Simulation summary

Crystal  Case  Theory  Remark  Result
gas-phase oxidative addition Mo(EtCp)2 + CH3OH → MoH(CH3O)(EtCp)2  -  PBE0-D3(BJ)//ωB97X-D3(BJ)  the same calculation in ωB97M-V missed its lab check on activation energies  activation enthalpy at 298 K (from separated reactants, triplet path) 124.0 kJ/mol
zircon (ZrSiO4)  silicon–oxygen divacancy, charge -3, spin 1/2, about Cs symmetry, nucleus: O with 1 Si at 1.63 Å and 2 Zr at 2.16 to 2.23 Å, 2.23 Å from the atom with the most spin  r2SCAN on HSE06 geometries  in a test radical the isotropic part was over 25% off the all-electron value  isotropic ¹⁷O hyperfine coupling a -6.51 MHz; axial ¹⁷O hyperfine coupling b (A∥ = a + 2b) -0.36 MHz
amorphous phase of Ga2O3  one Ar atom, deepest energy well in a single cell, centered 2.62 Å from the closest atom of the undisturbed matrix, with a closest contact of 2.85 Å between Ar and O  rev-vdW-DF2 on r2SCAN+rVV10 geometries  not checked against measurements; a learned potential made the glass  solution energy (from the free gas, negative if bound) 0.39 eV
wurtzite AlN  carbon replacing aluminum, neutral defect with 1 unpaired electron, carbon relaxed off-center  r2SCAN + T-matrix  not checked against measurements; leaves out scattering by the defect's spin or reorientation  lowest resonant phonon-scattering frequency (sharp or broad, from the scattering phase shifts) 5.8 THz
the reaction Ru(C2H5)Cp(CO)2* → Ru(C2H5)(CO)2* + (Cp)* on Ru(0001) precovered with 7.5 CO per nm²  1.59 nm² cell  harmonic transition-state theory on RPBE//rev-vdW-DF2  DFT didn't follow the whole path; may be too fast, as any rise to the separated fragments isn't counted  log10 of the reaction probability per collision from the gas (300 °C, if the layer doesn't block it) -40.8
non-crystalline In–Ga–Zn oxide with [In]:[Ga]:[Zn] = 2:1:3  O atom (bonded to 2 In and 1 Zn; to 2 In and 2 Zn without the defect; 2.03 Å from the defect) at interstitial H (charge +1; as a hydroxyl; nearest metals Zn at 2.2 Å, Zn at 2.4 Å, Zn at 2.4 Å, Zn at 2.5 Å and Zn at 3.2 Å)  LAK on r2SCAN geometries  such values missed their lab check; a learned potential made the glass; includes a lasting rearrangement of the glass  quadrupole coupling C_Q of ¹⁷O 3.96 MHz
HfO2 (amorphous, bare surface)  surface Hf atom (bonded to 5 O, and to Cl of the adsorbate; 1.7 Å below the adsorbate-free surface's top heavy atom) beside reacted HCl (split into Cl (on Hf) and H (on O)), adsorbed at a surface density of 0.84 × 10¹⁴ per cm²  r2SCAN ΔSCF on r2SCAN+rVV10 geometries  its lab check passed, but had no case like this; one small patch, and a learned potential made the glass; its calibration, in a metal, may not carry over; other products may be lower; less sure for a transition metal in a compound  core-level Hf 4f7/2 binding energy (from the vacuum level of the adsorbate-free surface, calibrated to one measured line) 22.08 eV
Si–O bond cleavage in Si(OH)3-OGa(OH)2(H2O) (gallium silicate cluster model) by HF2⁻ in aqueous solution  3 additional explicit water molecules, 1 M etchant, associative mechanism  PBE0-D3(BJ)/SMD//B3LYP-D4  this method missed its lab check; the change with temperature is unreliable; the metal has fewer neighbors than in many solids, so may react far more easily than its film; the metal may hold too few waters; forms with a further bridge, which can be much lower, were left out  log10 of the Eyring rate per bond in s⁻¹ (80 °C, 1 mol/L of etchant) 6.8
TiN(111) with NH adsorbed at 100% of the lattice positions that the next N atoms would occupy  O atom (bonded to O, and to Ti of the surface; one of 2 alike) of intact adsorbed O3, adsorbed at a surface density of 1.08 × 10¹⁴ per cm²  PBEsol ΔSCF on r2SCAN+rVV10 geometries  its lab check passed, but had no case like this; an idealized termination; at best metastable, as a reacted form is lower; a bond of the surface opens  core-level O 1s binding energy (from the Fermi level, calibrated to one measured line) 531.25 eV
non-crystalline In–Ga–Zn oxide with [In]:[Ga]:[Zn] = 3:1:2  O atom (neighbours Zn at 1.93 Å (which has 4 O), Zn at 2.11 Å (4 O), In at 2.18 Å (5 O), In at 2.33 Å (5 O); 2.49 Å from the defect) at an O vacancy (charge +2; the missing O was bonded to 1 In and 3 Zn; nearest metals Zn at 2.2 Å, In at 2.3 Å, Zn at 2.5 Å, Zn at 2.5 Å and Zn at 3.4 Å), broadening of 1 eV, energy axis shifted so the ZnO peak matches experiment  r2SCAN with half a core hole  such values missed their lab check; a learned potential made the glass  onset of the O K-edge absorption (where the cross-section reaches 0.25 Mb) 530.98 eV; centroid of the O K-edge absorption (over 528 to 548 eV) 538.34 eV; peak energy of the O K-edge absorption (1st of 4 peaks) 533.5 eV; peak energy of the O K-edge absorption (2nd of 4 peaks) 535.5 eV; peak energy of the O K-edge absorption (3rd of 4 peaks) 539.3 eV; peak energy of the O K-edge absorption (4th of 4 peaks) 545.2 eV
O vacancy near the interface of SiO2 on relaxed Si0.25Ge0.75(001)  2-coordinated site (all Si) in amorphous SiO2, 3.1 Å away from interface 1  r2SCAN  one site in one model; shallow levels aren't counted  stable charge across the gap of Si0.25Ge0.75 0.00 e
Si3H8* → SiH3SiH2SiH2* + H* on Si-terminated CoSi2(111) with 3.4 EtCp nm⁻² preadsorbed  slab area 1.49 × 10⁻¹⁴ cm² per cell  harmonic transition-state theory on r2SCAN+rVV10//rev-vdW-DF2  the same calculation in rev-vdW-DF2 missed its lab check on clean surfaces' barriers; the layer has a lower arrangement that the search missed; the barrier may be too high, as the path starts above the reactants' lowest state  log10 of the forward rate constant in s⁻¹ (200 °C) -6.6; log10 of the forward rate constant in s⁻¹ (300 °C) -3.5; log10 of the forward rate constant in s⁻¹ (400 °C) -1.4; log10 of the reaction probability per collision from the gas (300 °C, if the layer doesn't block it) -16.5